{"compound": "SnPtS₂Se₂", "system": "two-dimensional structure, in-plane uniaxial ε = +2%, ⊥ shortest lattice translation", "method": "PBE0@PBE", "remark": "doubtful", "ionisation energy [eV]": 6.34}
{"compound": "ordered AlSe₀.₅S₀.₅", "system": "two-dimensional structure", "method": "HSE06", "ionisation energy [eV]": 6.55}
{"compound": "GeSSe", "system": "two-dimensional structure, fixed PtSSe cell", "method": "PBE", "ionisation energy [eV]": 6.10}
{"compound": "ordered W₀.₅Mo₀.₅Se₁.₅Te₀.₅", "system": "two-dimensional structure, uniaxial strain of -0.75% parallel to the shortest primitive vector", "method": "HSE06@PBE", "remark": "doubtful", "ionisation energy [eV]": 5.38}
{"compound": "Ga2Sb2S3Te2Se", "system": "sheet", "method": "PBEsol", "remark": "doubtful", "ionisation energy [eV]": 4.70}
{"compound": "MnBr2", "system": "sheet, +1.5% biaxial strain in its plane", "method": "PBE", "ionisation energy [eV]": 6.11}
{"compound": "CrMoO6", "system": "sheet, +0.5% biaxial strain in its plane", "method": "LDA+U", "remark": "doubtful", "ionisation energy [eV]": 8.77}
{"compound": "ordered Sn₀.₇₅Ge₀.₂₅S₀.₂₅Se₀.₅Te₀.₂₅", "system": "two-dimensional structure", "method": "HSE06", "remark": "doubtful", "ionisation energy [eV]": 4.72}
{"compound": "YInTe₂Cl₂", "system": "two-dimensional structure, strained +1.2% along both in-plane axes", "method": "revPBE", "remark": "doubtful", "ionisation energy [eV]": 5.80}
{"compound": "GeBiSbSe₄", "system": "two-dimensional structure", "method": "PBE", "ionisation energy [eV]": 5.55}
{"compound": "SnSb₂Te₄", "system": "two-dimensional structure, strained +3% along both in-plane axes", "method": "HSE06@PBE", "remark": "doubtful: the k-points may have missed a band edge, or a crossing of bands", "ionisation energy [eV]": 5.31}
{"compound": "ordered Hf₀.₅Zr₀.₅PBr", "system": "two-dimensional structure, fixed HfZrP₂Cl₂ cell", "method": "HSE06@PBE", "remark": "doubtful", "ionisation energy [eV]": 6.87}
{"compound": "lead selenite", "system": "two-dimensional structure, strained +3% along both in-plane axes", "method": "WC", "ionisation energy [eV]": 6.02}
{"compound": "SnBiSbSe₄", "system": "two-dimensional structure", "method": "LAK", "remark": "doubtful", "ionisation energy [eV]": 5.76}
{"compound": "GST124", "system": "two-dimensional structure", "method": "PBEsol", "remark": "doubtful: the k-points may have missed a band edge, or a crossing of bands", "ionisation energy [eV]": 4.55}
{"compound": "GeBi₂Se₂Te₂", "system": "two-dimensional structure, in-plane uniaxial ε = -2%, ⊥ shortest lattice translation", "method": "optB88-vdW", "remark": "doubtful", "ionisation energy [eV]": 4.58}
{"compound": "BiSbSeTe₂", "system": "two-dimensional structure", "method": "PBE0@PBE", "ionisation energy [eV]": 5.76}
{"compound": "tungsten disulfide", "system": "two-dimensional structure", "method": "PBE", "ionisation energy [eV]": 5.71}
{"compound": "ordered W₀.₅Mo₀.₅S₁.₂₅Se₀.₇₅", "system": "two-dimensional structure, in-plane uniaxial ε = +3.6%, ⊥ shortest lattice translation", "method": "HSE06@PBE", "remark": "doubtful", "ionisation energy [eV]": 5.44}
{"compound": "lead(II) oxide", "system": "two-dimensional structure", "method": "PBEsol", "ionisation energy [eV]": 4.57}
{"compound": "WMo3S8", "system": "sheet, +3% uniaxial strain along a shortest lattice vector", "method": "r2SCAN", "ionisation energy [eV]": 5.96}
{"compound": "ZrPtSe4", "system": "sheet", "method": "HSE06", "ionisation energy [eV]": 5.59}
{"compound": "magnesium chloride", "system": "two-dimensional structure", "method": "PBE0@PBE", "ionisation energy [eV]": 9.60}
{"compound": "AsSbSeTe₂", "system": "two-dimensional structure, fixed ScSbSeTe₂ cell", "method": "HSEsol", "remark": "doubtful: the step to a band edge, which was taken from another method's bands, may not hold here", "ionisation energy [eV]": 6.03}